Formula, Space group, Case, Method, Result
tetragonal Hf2Pd3Ag, P4mm, -, AM05, density of states within about 0.4 eV of the Fermi level 0.411 states/eV per atom
trigonal Zr2Pt2Se7Te, P3m1, -, TM, density of states within about 0.4 eV of the Fermi level 0.222 states/eV per atom
trigonal Ta2TiCo9, P-3m1, -, WC, density of states within about 0.4 eV of the Fermi level 1.192 states/eV per atom
tetragonal WZr4TiN6, P4mm, -, AM05, density of states within about 0.4 eV of the Fermi level 0.440 states/eV per atom
Cr, Pm-3n, -, vdW-DF3-opt2, density of states within about 0.4 eV of the Fermi level 0.829 states/eV per atom
trigonal Si3C, P3m1, at 12 GPa, SOGGA, density of states within about 0.4 eV of the Fermi level 0.297 states/eV per atom
trigonal Pt5S3Se5Te2, P3m1, at 4 GPa, r2SCAN+D3(BJ), density of states within about 0.4 eV of the Fermi level 0.258 states/eV per atom
monoclinic Sr2Sn2AsP, Pm, -, BLYP, density of states within about 0.4 eV of the Fermi level 0.406 states/eV per atom
monoclinic BaLaZn2Si2, C2/m, -, r²SCAN, density of states within about 0.4 eV of the Fermi level 0.470 states/eV per atom
trigonal Zr6C, P-31m, -, LDA, density of states within about 0.4 eV of the Fermi level 1.068 states/eV per atom
tetragonal Mg4NbO5, I4/m, -, HSE06, density of states within about 0.4 eV of the Fermi level 0.185 states/eV per atom
Ba6InGaO10, I-42m, "+3% biaxial strain in the (001) plane, other dimensions held", PBEsol, "density of states within about 0.4 eV of the Fermi level 1.114 states/eV per atom; energy relative to the unstrained cell 13.83 meV/atom; mean in-plane stress, positive in tension 3.908 GPa"
monoclinic SnGe5P6, Cm, at 6 GPa, LDA, density of states within about 0.4 eV of the Fermi level 0.116 states/eV per atom
TaCo2Ga, I4/mmm, -, PBEsol, density of states within about 0.4 eV of the Fermi level 0.538 states/eV per atom; spin polarisation near the Fermi level -5.86 %; largest spin moment on one atom 0.988 μB
tetragonal Sr4ZnAu, P4/mmm, -, HISS, density of states within about 0.4 eV of the Fermi level 0.989 states/eV per atom
orthorhombic LaGdLu2Co4Si4, Imm2, -, LDA+U, density of states within about 0.4 eV of the Fermi level 0.817 states/eV per atom; spin polarisation near the Fermi level 5.04 %; largest spin moment on one atom 6.955 μB